DFT results

hexagonal CrBN2 (P-6m2, #187) by rVV10 => mean atomic volume 13.2 Å^3/atom
zinc-blende ZnS (F-43m), -1.2% biaxial strain in the (001) plane by hybrid DFT (HSE06) => theoretical band gap Eg 3.48 eV [observed: unstrained ZnS (sphalerite, F-43m): band gap = 3.6 eV]
AuIn3 (C2/m) by DFT-PBEsol => minimum nearest-neighbour distance for Au 2.795 Å
perovskite-type Mn4C, in the Mn4N lattice by DFT-PBE (remark: doubtful) => elastic stiffness c44 127.2 GPa, largest local spin magnetic moment μ_spin 3.207 Bohr magnetons, Voigt-Reuss-Hill Poisson ratio ν_VRH 0.217, longitudinal sound speed in the polycrystalline material 7.731 km/s, aggregate shear-wave velocity VS 4.647 km/s, Debye temperature from elastic wave velocities 699.8 K
GaAl3As3Sb (Ima2) by DFT-PBEsol => conduction-band effective mass 0.14 m₀
trigonal Mg4Se3Te (P3m1, #156) by PET-MAD-S 1.6 (machine-learned potential) => E_form -1.36 eV per atom
Zn3Hg3S3TeSe2 (P31m) by AM05 => E_form -0.47 eV per atom
tetragonal Ru-Mo-Pd compound RuMo2Pd (P4/mmm, #123) by AM05 => density of states N(E) averaged over approximately EF ± 0.4 eV 1.013 states/eV per atom
Mg2Br3I (P3m1) by GW (G0W0 from LDA) => theoretical band gap Eg 4.71 eV
tetragonal chromium niobium oxide (CrNbO4) (I-4m2, #119), biaxial ε∥ = +1%, (110) plane by DFT (r2SCAN) => largest local spin magnetic moment μ_spin 2.858 Bohr magnetons, energy difference ΔE with respect to the unstrained lattice 1.441 meV/atom, mean in-plane stress σ∥ (positive = tensile) 2.150 GPa
monoclinic lithium aluminum tungsten oxide (LiAlW2O8) (P2, #3), biaxial ε∥ = -1.5%, (100) plane by PET-OMAD-S (machine-learned potential) => mean atomic volume 10.1 Å^3/atom
RuNi (P3m1) by DFT-PBE => density of states N(E) averaged over approximately EF ± 0.2 eV 1.545 states/eV per atom, near-EF spin polarization -7.43 %, largest local spin magnetic moment μ_spin 0.244 Bohr magnetons
rhombohedral aluminum indium nitride (Al3InN4) (R-3m, #166), pressure: 20 GPa by DFT (r2SCAN) => theoretical band gap Eg 3.99 eV
rhombohedral lanthanum yttrium aluminum oxide (LaYAl2O6) (R32, #155) by TASK => theoretical band gap Eg 5.82 eV
rhombohedral Zn2PBr (R3m, #160), biaxial ε∥ = +2%, (0001) plane by rev-vdW-DF2 (remark: without LO-TO splitting) => highest optical phonon frequency at Γ 342 cm⁻¹
monoclinic RuIrGeSi (P2_1, #4) by BLYP => density of states N(E) averaged over approximately EF ± 0.2 eV 0.811 states/eV per atom